First-principles data

Ta(NMe2)5 adsorbed on a free monolayer of MoS2, coverage 0.72 per nm², intact by ωB97M-V//r2SCAN+rVV10 (remark: not checked against measurements) -> adsorption energy (negative if bound) -0.97 eV
SiMe3(NMe2) adsorbed on bare α-Al2O3(0001), coverage 0.73 per nm², intact by rev-vdW-DF2//r2SCAN+rVV10 (remark: not checked against measurements) -> adsorption energy (negative if bound) -2.15 eV
CH<sub>3</sub>CH<sub>2</sub>CH<sub>2</sub>CH<sub>3</sub>(ads) on Ir(111) by RPBE//rev-vdW-DF2 (remark: the same calculation in rev-vdW-DF2 missed its lab check) -> adsorption energy (negative if bound) 0.40 eV, formation energy (against CH4(g) and H2(g)) 2.78 eV
atomic Cl on β-Si<sub>3</sub>N<sub>4</sub>(0001) with OH and NH groups at 6.0 and 6.0 per nm² respectively, coverage 0.67 per nm² by rev-vdW-DF2//r2SCAN+rVV10 (remark: not checked against measurements; a self-trapped state could be lower; the gap nearly closes, so it's sensitive to the cell and method; the surface is metastable, as it has a lower form) -> adsorption energy (negative if bound) -1.26 eV, adsorption energy (against half a free Cl2 molecule) 0.16 eV
SiH<sub>3</sub>I adsorbed on the Si-terminated CoSi<sub>2</sub>(111) surface by RPBE//rev-vdW-DF2 (remark: the same calculation in rev-vdW-DF2 missed its lab check) -> adsorption energy (negative if bound) 0.16 eV, formation energy (against SiH4(g), HI(g) and H2(g)) -0.45 eV
(2,4-dimethylpentadienyl)(ethylcyclopentadienyl)ruthenium adsorbed on bare Cu2O(111), coverage 0.81 per nm², intact by ωB97M-V//r2SCAN+rVV10 (remark: not checked against measurements; the surface is metastable, as it has a lower form) -> adsorption energy (negative if bound) -1.65 eV
tBuCOOH adsorbed on amorphous SiO2 with 4.1 Si-CH3 per nm², coverage 0.69 per nm², intact by HSE06-D3//r2SCAN+rVV10 (remark: not checked against measurements; one small patch, and a learned potential made the glass; at best metastable, as a reacted form is lower in r2SCAN+rVV10) -> adsorption energy (negative if bound) -0.62 eV
imidazole adsorbed on amorphous HfO2 with 6.7 OH per nm², coverage 0.84 per nm², intact by r2SCAN+rVV10 (remark: not checked against measurements; one small patch, and a learned potential made the glass) -> adsorption energy (negative if bound) -1.52 eV
MoF<sub>6</sub> on clean C54-TiSi<sub>2</sub>(001), coverage 0.64 per nm², intact by r2SCAN+rVV10 (remark: not checked against measurements; partly dissociated, with a bond stretched by over 18%; the thin slab distorts; the surface is metastable, as it has a lower form; at best metastable, as a reacted form is lower in r2SCAN+rVV10; a bond of the surface opens) -> adsorption energy (negative if bound) -3.59 eV
AlH3(N(CH3)3) adsorbed on Al-terminated θ-CuAl2(001) precovered with 21.9 Cu per nm², 1.46 nm² cell by optB88-vdW//rev-vdW-DF2 (remark: the same calculation in rev-vdW-DF2 missed its lab check on clean surfaces; the surface itself rearranges; the layer rearranges into a lower form than its reference; an adsorbed state may be short-lived; it may split as it lands; the layer has a lower arrangement that the search missed; the layer is metastable) -> adsorption energy (negative if bound) -2.43 eV, change in adsorption energy from the clean surface (positive if weaker) -0.71 eV
SiCl<sub>4</sub>/MgO(100), clean surface, coverage 0.71 per nm², intact by ωB97M-V//r2SCAN+rVV10 (remark: not checked against measurements; a bond of the surface opens) -> adsorption energy (negative if bound) -1.61 eV
adsorbed NiCl<sub>2</sub> on the Ni-terminated (100) surface of δ-Ni<sub>2</sub>Si (axis convention b < a < c) by RPBE//rev-vdW-DF2 (remark: the same calculation in rev-vdW-DF2 missed its lab check) -> adsorption energy (negative if bound) -2.74 eV, formation energy (against Ni(s), HCl(g) and H2(g)) -1.78 eV
atomic Cl adsorbed on fluorinated monoclinic ZrO2(001), with 7.5 bridging F per nm², coverage 0.93 per nm² by HSE06-D3//r2SCAN+rVV10 (remark: not checked against measurements) -> adsorption energy (negative if bound) -0.94 eV, adsorption energy (against half a free Cl2 molecule) 0.37 eV
GaMe3 adsorbed on TiN(111), with a full layer of O in the places of the next N, and H on one O in three, coverage 1.08 per nm², intact by r2SCAN+rVV10 (remark: not checked against measurements; an idealized termination) -> adsorption energy (negative if bound) -1.16 eV
C2H6 adsorbed on Mo(110), with half a layer of O in threefold hollows (2×1), coverage 0.89 per nm², intact by r2SCAN+rVV10 (remark: not checked against measurements) -> adsorption energy (negative if bound) -0.34 eV
hexafluorobutadiene adsorbed on bare Ni(111), coverage 1.20 per nm², intact by rev-vdW-DF2 (remark: the same calculation in r2SCAN+rVV10 missed its lab check) -> adsorption energy (negative if bound) -1.75 eV
CH<sub>3</sub> adsorbed on the Al/Sc termination of Al<sub>3</sub>Sc(111) by r2SCAN+rVV10//rev-vdW-DF2 (remark: the same calculation in rev-vdW-DF2 missed its lab check) -> adsorption energy (negative if bound) -2.07 eV, formation energy (against CH4(g) and H2(g)) 0.28 eV
trimethyl(pyrrolidino)silane adsorbed on bare β-Mo2N(001), coverage 0.69 per nm², intact by r2SCAN+rVV10 (remark: this method missed its lab check; the surface is metastable, as it has a lower form) -> adsorption energy (negative if bound) -1.64 eV
CO<sub>2</sub> adsorbed on Al-terminated γ-TiAl(110) by optB88-vdW//rev-vdW-DF2 (remark: the same calculation in rev-vdW-DF2 missed its lab check) -> adsorption energy (negative if bound) -1.28 eV, formation energy (against H2O(g), CH4(g) and H2(g)) 0.60 eV
O2 adsorbed on Ru(0001) precovered with 1.3 dmpd per nm², 1.59 nm² cell, dmpd: 2,4-dimethylpentadienyl by optB88-vdW//rev-vdW-DF2 (remark: the same calculation in rev-vdW-DF2 missed its lab check on clean surfaces; an adsorbed state may be short-lived; only a state on top of the layer, and a chemisorbed one may have been missed) -> adsorption energy (negative if bound) -0.30 eV
Al(EtCp) adsorbed on Al-terminated RuAl(100) by optB88-vdW//rev-vdW-DF2 (remark: the same calculation in rev-vdW-DF2 missed its lab check) -> adsorption energy (negative if bound) -1.03 eV, formation energy (against Al(s), CH4(g) and H2(g)) 6.69 eV
cyclo[C(CH<sub>2</sub>CH<sub>3</sub>)(SiI<sub>3</sub>)CHCHCHCH]* on Si-terminated NiSi<sub>2</sub>(111) by rev-vdW-DF2 (remark: this method missed its lab check) -> adsorption energy (negative if bound) -1.09 eV, formation energy (against CH4(g), SiH4(g), HI(g) and H2(g)) 3.92 eV
HfCl4 adsorbed on bare Si(100), with buckled dimers (p(2×2)), coverage 0.85 per nm², intact by RPBE-D3//r2SCAN+rVV10 (remark: the same calculation in r2SCAN+rVV10 missed its lab check; at best metastable, as a reacted form is lower in r2SCAN+rVV10) -> adsorption energy (negative if bound) -1.10 eV
Al(Me-amd)Cl<sub>2</sub> surface species on Al/Co-terminated CoAl(110), Me-amd: N,N'-dimethylacetamidinate by rev-vdW-DF2 (remark: this method missed its lab check) -> adsorption energy (negative if bound) -2.03 eV, formation energy (against Al(s), CH4(g), NH3(g), HCl(g) and H2(g)) -1.08 eV